Experiment gives Co0.25Ni0.75 (alloy, Fm-3m) a saturation moment per atom of 0.89 μB. Calculations on orthorhombic intermetallic CoNi3 [Pmmn] with LDA yield a net moment of 0.87 μB/atom. Calculations on GaBiO4 [Cmmm] with HSE06 (remark: doubtful: it includes the strain energy of another functional's geometry) yield an energy of formation of -1.21 eV/atom. Calculations on monoclinic Ga3BN3P [Cm] with PBEsol yield a volume of 11.7 Å³/atom. With PBEsol, we obtain for orthorhombic intermetallic Pt2Ni [Cmcm] (on the lattice of Ir2Ni) a mean distance to the nearest neighbour of 2.595 Å and a mean distance from the Pt site to its 12 nearest neighbours of 2.641 Å. Calculations on trigonal intermetallic Co2AlPb2 [P-3m1] with MACE-MPA-0 (machine-learned potential) yield a lowest optical phonon at the zone centre (negative if imaginary) of 53.46 cm⁻¹. With PBEsol, we obtain for orthorhombic URe2 (+2% biaxial strain in the (001) plane) a density of states within about 0.4 eV of the Fermi level of 1.665 states/eV per atom, an energy relative to the unstrained cell of 13.89 meV/atom and a mean in-plane stress, positive in tension of 6.170 GPa. Calculations on pseudowollastonite-type SrSiO3 with PBE0 yield a calculated band gap of 7.14 eV. Calculations on monoclinic intermetallic W2Pt2AlCu [P21/m] (-3% biaxial strain in the (001) plane) with r2SCAN yield a lattice constant a of 5.299 Å, a lattice constant b of 2.664 Å, a lattice constant c of 12.14 Å, a density of 16.44 g/cm³, a mean distance to the nearest neighbour of 2.620 Å and a shortest distance from W to its first shell of neighbours of 2.649 Å. Calculations on monoclinic Cd3Zn2Te4Se [Cm] (at 3 GPa) with revM06 yield a calculated smallest direct gap of 3.136 eV. With r2SCAN, we obtain for monoclinic ordered Cd0.8Hg0.2O [C2/m] (+3.6% biaxial strain in the (001) plane) a volume of 13.9 Å³/atom. With PET-OMAD-S (machine-learned potential), we obtain for monoclinic WTiSn2S8 (tungsten titanium tin sulfide) [C2/m] an energy of formation of -0.65 eV/atom. Calculations on infinite-layer SrCuO2 (+0.75% uniaxial strain along [001]) with HISS yield a volume of 13.1 Å³/atom.